DFT results

Task: estimate the ωB97X-D3(BJ) result for an intermediate in the gas-phase formation of MoO₂ClI and BCl₂I from MoO₂I₂ and BCl₃ via ligand exchange (2S+1 = 1, both reactant-side and product-side bonds present).
Answer: d(B–I) for the bond formed by the reaction 2.38 Å and MBO of the B–I bond that forms in the reaction 0.67